First-principles data

- (10-10) hexagonal GaScMg surface (space group P6$_{3}$/mmc, #194), t$_{film}$ = 16.4 Å: DFT-PBEsol computed band gap 0.0 eV
- (0 1 0) orthorhombic Pt$_{2}$Y$_{3}$Si$_{3}$ surface (space group Cmcm, #63), t$_{film}$ = 10.3 Å: hybrid DFT (HSE06) computed band gap 0.0 eV
- triclinic LaCsTeS (space group P1, #1): hybrid DFT (HSE06) computed band gap 2.6 eV
- Co2Pt3 (space group I4/mmm), (110) surface, 5.7 Å film: DFT-PBEsol computed band gap 0.0 eV
- monoclinic WNbTaHfSi$_{2}$ (space group Cm, #8): hybrid DFT (HSE06) computed band gap 0.0 eV
- monoclinic BiNbZr$_{3}$ (space group C2/m, #12): hybrid DFT (HSE06) computed band gap 0.0 eV
- InPtRhSc, thin (100)-oriented layer, t ≈ 11 Å, outermost In atoms replaced with Sn: hybrid DFT (HSE06) computed band gap 0.0 eV
- Ca2ZnO3 (space group Immm): hybrid DFT (HSE06) computed band gap 4.4 eV
- triclinic Zr$_{2}$Br$_{3}$ClI$_{4}$ (space group P1, #1): r²SCAN0 computed band gap 4.1 eV
- (11-20) rhombohedral Zn$_{4}$CdS$_{2}$Te$_{3}$ surface (space group R3m, #160), t$_{film}$ = 8.3 Å: hybrid DFT (HSE06) computed band gap 2.6 eV
- CsNa2CuO2 (space group Fmmm): DFT-PBEsol (remark: doubtful: it relaxed to a cell whose proportions differ from the given one's by over 8%) computed band gap 1.8 eV
- YRh3P (space group I4mm), (100) surface, 7.9 Å film: hybrid DFT (HSE06) computed band gap 0.0 eV
- (0 1 0) orthorhombic La$_{2}$OS$_{2}$ surface (space group Cmc2$_{1}$, #36), t$_{film}$ = 15.3 Å: HISS+SOC computed band gap 3.3 eV
- (1 1 0) tetragonal InPtY$_{2}$ surface (space group P4/mmm, #123), t$_{film}$ = 7.5 Å: hybrid DFT (HSE06) computed band gap 0.0 eV
- orthorhombic AuTlThS$_{3}$ (space group Cmcm, #63): hybrid DFT (HSE06) computed band gap 2.3 eV
- (0 1 0) monoclinic AlScO$_{3}$ surface (space group P2$_{1}$/m, #11), t$_{film}$ = 9.7 Å: hybrid DFT (HSE06) computed band gap 5.0 eV